| Compound | Case | Functional | Remark | Eckart transmission coefficient for the highest-energy transition state at 100 °C | Eckart transmission coefficient for the highest-energy transition state at 200 °C | Eckart transmission coefficient for the highest-energy transition state at 300 °C | Eckart transmission coefficient for the highest-energy transition state at 400 °C |
|---|---|---|---|---|---|---|---|
| the gas-phase addition MoOCl3 + Si2H6 → Mo(SiH3O)(SiH3)Cl3 | - | ωB97M-V//ωB97X-D3(BJ) (ωB97X-V for some structures) | - | 1.1 | 1 | 1 | 1 |
| SiBr4 + Ga(CH3)3 → SiBr3CH3 + Ga(CH3)2Br (gas-phase ligand exchange) | - | ωB97M-V//ωB97X-D3(BJ) | - | 1 | 1 | 1 | 1 |
| homogeneous gas-phase reaction of the Hf(N(CH3)2)4 precursor with SiHCl3 (silylated product Hf(N(CH3)2)3(SiCl3), byproduct HN(CH3)2) | - | ωB97M-V//ωB97X-D3(BJ) | - | 1 | 1 | 1 | 1 |
| gas-phase protolysis YCp3 + HI → YCp2I + CpH | - | ωB97M-V//ωB97X-D3(BJ) | - | 1.1 | 1 | 1 | 1 |
| GaH2(CH3) + AlH3 → GaH3 + AlH2(CH3) (gas-phase ligand exchange) | - | ωB97M-V//ωB97X-D3(BJ) | - | 1 | 1 | 1 | 1 |
| the gas-phase oxidative addition Rh(Me-amd)(CO)2 + HBr → RhH(Me-amd)Br(CO)2 | Me-amd: N,N'-dimethylacetamidinate | ωB97M-V//ωB97X-D3(BJ) | - | 1.1 | 1.1 | 1.1 | 1 |
| protonolysis reaction MoO2Cl2(g) + CH3SH(g) → MoO2(CH3S)Cl(g) + HCl(g) | - | ωB97M-V//ωB97X-D3(BJ) | - | 1.1 | 1.1 | 1 | 1 |
| bimolecular gas-phase insertion step SiCl2 + Nb(CH3)3Cl2 → Nb(SiCl2CH3)(CH3)2Cl2 | - | ωB97M-V//ωB97X-D3(BJ) | - | 1 | 1 | 1 | 1 |
| HfHI3 + SiH4 → HfH2I2 + SiH3I (gas-phase ligand exchange) | - | ωB97M-V//ωB97X-D3(BJ) | - | 1 | 1 | 1 | 1 |
| protonolysis reaction WCl6(g) + HBr(g) → WBrCl5(g) + HCl(g) | - | ωB97M-V//ωB97X-D3(BJ) | - | 1.1 | 1.1 | 1 | 1 |
| SiHBr3 + SiH4 → SiH2Br2 + SiH3Br (gas-phase ligand exchange) | - | ωB97M-V//ωB97X-D3(BJ) | - | 1 | 1 | 1 | 1 |
| gas-phase protolytic ligand exchange between HfF4 and CH3C(O)OH forming Hf(CH3C(O)O)F3 and HF | - | ωB97M-V//ωB97X-D3(BJ) | - | 1 | 1 | 1 | 1 |
| the gas-phase protolysis TiFI3 + HI → TiI4 + HF | - | ωB97M-V//ωB97X-D3(BJ) | - | 1.6 | 1.3 | 1.2 | 1.1 |
| the gas-phase abstraction Co(tmeda)Cl2 + OH → Co(CH3N(CH2)CH2CH2N(CH3)CH3)Cl2 + H2O | tmeda: tetramethylethylenediamine | ωB97M-V//ωB97X-D3(BJ) | spin-contaminated | 1 | 1 | 1 | 1 |
| the gas-phase oxidative addition Pt(CH3)2(CO) + HBr → PtH(CH3)2Br(CO) | - | ωB97M-V//ωB97X-D3(BJ) | - | 1 | 1 | 1 | 1 |
| protonolysis reaction SiH3Br(g) + H2(g) → SiH4(g) + HBr(g) | - | ωB97M-V//ωB97X-D3(BJ) | - | 1.6 | 1.3 | 1.2 | 1.2 |